compound  space group  case  functional  remark  result
tetragonal TaSF2  P4/mmm, #123  +2% biaxial strain in the (001) plane, other dimensions held  DFT (LDA)  -  mean density of states in a window of roughly ±0.2 eV centred on EF 0.461 states/eV per atom; average electron speed at the Fermi level 5.064 10⁵ m/s; average in-plane stress (tensile positive) 5.732 GPa
hexagonal TaMoS4  P-6m2, #187  -2.4% biaxial strain in the (0001) plane  DFT (LDA)  -  mean density of states in a window of roughly ±0.2 eV centred on EF 0.393 states/eV per atom
CrSi2-type TaGe2  -  +1% uniaxial strain along [0001], other dimensions held  DFT-r2SCAN  -  mean density of states in a window of roughly ±0.2 eV centred on EF 0.350 states/eV per atom; E(ε) − E(0) 2.003 meV per atom; uniaxial stress (tension positive) 4.163 GPa
orthorhombic SrNbNi2Ga2  Imm2, #44  at 0.5 GPa  DFT-r2SCAN  -  mean density of states in a window of roughly ±0.2 eV centred on EF 0.642 states/eV per atom
B2 ZrIr  -  -  LDA (VWN)  doubtful  mean density of states in a window of roughly ±0.2 eV centred on EF 1.032 states/eV per atom; average electron speed at the Fermi level 5.027 10⁵ m/s
tetragonal GeBiAsTe4  I-4m2, #119  on the lattice of GeBiSbTe4  AM05  doubtful  mean density of states in a window of roughly ±0.2 eV centred on EF 0.358 states/eV per atom
MnPTe3  -  nanosheet  rSCAN  -  mean density of states in a window of roughly ±0.2 eV centred on EF 0.776 states/eV per atom; spin polarisation near the Fermi level -23.58 %; maximum local spin moment 2.894 μB
monoclinic Pt2PdNiSi4  Pm, #6  +1% biaxial strain in the (001) plane  DFT-PBEsol  -  mean density of states in a window of roughly ±0.2 eV centred on EF 0.251 states/eV per atom; E(ε) − E(0) 2.324 meV per atom; average in-plane stress (tensile positive) 2.721 GPa